First-principles data

We ran G₀W₀@r2SCAN, before the exciton on strontium tellurate [P21/c, no. 14] and found that its computed G₀W₀ quasiparticle gap (excitonic effects neglected) is 5.45 eV. When the (10-10) face of 4H-BaSrMn2O6 is calculated with r2SCAN+U, the ionisation energy is 4.58 eV. When Sr3Sc(BO3)3 [R-3, no. 148] is calculated with r2SCAN, the shear modulus is 48 GPa and the Young's modulus E is 123 GPa. We ran PBEsol, with independent particles on Cr2Ru [Fd-3m, no. 227] (gap: HSE06) and found that its thickness for OD 3 at 193 nm is 41 nm, its n (film, λ = 193 nm) is 0.72 and its extinction coefficient k of the film at 193 nm is 2.78.